NbSe2Te4W2 (space group P3m1) by r²SCAN => density of states within about 0.2 eV of the Fermi level 0.445 states/eV per atom
Ag2S3 (space group Immm) by rev-vdW-DF2 => density of states within about 0.2 eV of the Fermi level 0.447 states/eV per atom
Sr2Pt3AuGa4 (space group P-4m2), on the lattice of Sr2Pt3AuSn4 by LDA (remark: doubtful) => density of states within about 0.2 eV of the Fermi level 0.476 states/eV per atom
MoSe4Ta2Te2 (space group P3m1), +4.5% biaxial (0001) strain at constant perpendicular cell length by HSE12s+SOC => density of states within about 0.2 eV of the Fermi level 0.434 states/eV per atom
La4Mn3Ru (space group Pmm2) by PBEsol => density of states within about 0.2 eV of the Fermi level 1.128 states/eV per atom, spin polarisation near the Fermi level -8.98 %, largest spin moment on one atom 2.926 μB
Ca2Ge3Pd4Sc (space group P-4m2) by r²SCAN => density of states within about 0.2 eV of the Fermi level 0.456 states/eV per atom
Mn4AlC2As (space group P-6m2), no spin by r2SCAN+rVV10 => density of states within about 0.2 eV of the Fermi level 0.866 states/eV per atom, energy relative to the ferromagnetic start 550.0 meV per Mn atom
Cu4Pt3 (space group R3m), P = 6 GPa by OFR2 => density of states within about 0.2 eV of the Fermi level 0.485 states/eV per atom
Pt5Cu (space group P4/mmm) by HSEsol => density of states within about 0.2 eV of the Fermi level 0.945 states/eV per atom, shear modulus (Hill average) 53.13 GPa, Young's modulus (Hill average) 149.6 GPa, elastic constant C11 361.9 GPa, elastic constant C12 218.6 GPa, elastic constant C13 243.3 GPa
O6PbRuTi2 (space group Fm-3m), P = 8 GPa by LDA => density of states within about 0.2 eV of the Fermi level 0.402 states/eV per atom, spin polarisation near the Fermi level -99.85 %, largest spin moment on one atom 3.062 μB
Pd3Si5Ti (space group Imm2) by LAK => density of states within about 0.2 eV of the Fermi level 0.318 states/eV per atom
InNTi2 MAX phase by r²SCAN => density of states within about 0.2 eV of the Fermi level 0.532 states/eV per atom
Ge3Te4 (space group R-3m), at 3 GPa by r2SCAN+rVV10 (remark: doubtful) => density of states within about 0.2 eV of the Fermi level 0.472 states/eV per atom
SiZr2 (space group I4/mcm), uniaxial [110] strain of +1.2% by v2-sregTM => density of states within about 0.2 eV of the Fermi level 0.499 states/eV per atom
AlCuOTe (space group P4/nmm) by LDA+U => density of states within about 0.2 eV of the Fermi level 0.384 states/eV per atom
CoPtSi2Zr2 (space group C2/m) by LDA (VWN) => density of states within about 0.2 eV of the Fermi level 0.503 states/eV per atom
OZr3 (space group R-3c), uniaxial [11-20] strain of +0.75% by r2SCAN+SOC => density of states within about 0.2 eV of the Fermi level 0.381 states/eV per atom, energy relative to the unstrained cell 0.457 meV/atom, uniaxial stress, positive in tension 1.089 GPa
CLu2S (space group R-3m) by r2SCAN-L => density of states within about 0.2 eV of the Fermi level 0.035 states/eV per atom
TaCo4Au (space group F-43m), spins ferromagnetic by r²SCAN => density of states within about 0.2 eV of the Fermi level 1.032 states/eV per atom, spin polarisation near the Fermi level -65.87 %, largest spin moment on one atom 1.763 μB
Ir7Ni2Rh (space group P3m1) by v2-sregTM => density of states within about 0.2 eV of the Fermi level 1.370 states/eV per atom
As2W (space group Cmc21) by rSCAN => density of states within about 0.2 eV of the Fermi level 0.180 states/eV per atom
Pd4CuIn (space group F-43m), on the lattice of Ni4CuIn by LDA => density of states within about 0.2 eV of the Fermi level 0.383 states/eV per atom
Cl5CuFr2 (space group P4/mmm), under biaxial strain of +0.75% in the (001) plane by PBEsol => density of states within about 0.2 eV of the Fermi level 0.508 states/eV per atom, spin polarisation near the Fermi level 46.88 %, energy relative to the unstrained cell 0.050 meV/atom, mean in-plane stress, positive in tension 0.102 GPa
C4TaTi2V3 (space group P-3m1) by WC => density of states within about 0.2 eV of the Fermi level 0.528 states/eV per atom, spin polarisation near the Fermi level 6.80 %, largest spin moment on one atom 0.586 μB